According to r2SCAN, Si3Ge (P-4m2) with Mn on 2.08% of the Si sites (7.5×10²⁰ cm⁻³) (ordered alloy, periodic array of neutral dopants, site beside 2 Si and 2 Ge, at the undoped r2SCAN lattice, site symmetry mm2) (remark: not checked against measurements; another form is close in energy, and other methods may prefer it) has a direction-averaged linear strain of the lattice at zero stress of 0.090 %, a strain along the c axis if the cell were allowed to relax of 0.040 %, a basal-plane strain upon cell relaxation of 0.115 %, a fractional lattice constant change divided by dopant number density of 1.20 Å³ and a calculated lattice-strain contribution to the doping-induced band gap change of 0.010 eV.
At the r2SCAN+rVV10 level, HfS₂, P-3m1 phase, with 11.1% of Hf replaced by Re (1.7 × 10^21 cm^-3) (bulk layered crystal, periodic array of neutral dopants, at the undoped r2SCAN+rVV10 lattice) (remark: not checked against measurements) shows a direction-averaged linear strain of the lattice at zero stress of -0.496 %, a strain along the c axis if the cell were allowed to relax of -0.015 %, a basal-plane strain upon cell relaxation of -0.736 %, a fractional lattice constant change divided by dopant number density of -2.99 Å³ and a calculated lattice-strain contribution to the doping-induced band gap change of -0.051 eV.
At the r2SCAN level, Ge-substituted AlAs (F-43m, As-site dopant fraction 6.25%, dopant concentration 1.4×10²¹ cm⁻³) (periodic array of neutral dopants, at the undoped r2SCAN lattice) (remark: not checked against measurements) shows a direction-averaged linear strain of the lattice at zero stress of 0.125 %, a fractional lattice constant change divided by dopant number density of 0.91 Å³ and a calculated lattice-strain contribution to the doping-induced band gap change of 0.006 eV.
At the r2SCAN level, ZnSe (F-43m) with Al on 6.25% of the Zn sites (1.4×10²¹ cm⁻³) (periodic array of neutral dopants, at the undoped r2SCAN lattice) (remark: not checked against measurements; rough, as the carriers share unlike valleys) shows a direction-averaged linear strain of the lattice at zero stress of 0.517 %, a fractional lattice constant change divided by dopant number density of 3.76 Å³ and a calculated lattice-strain contribution to the doping-induced band gap change of -0.067 eV.